At the PET-MAD-S 1.6 (machine-learned potential) level, LiCuInAlTe4 in No. 82 (+1% [110] uniaxial strain) shows a cell volume per atom of 30.0 A^3/atom.
According to HSE06 hybrid DFT, RhAl3 in No. 194 has a cell volume per atom of 15.1 A^3/atom.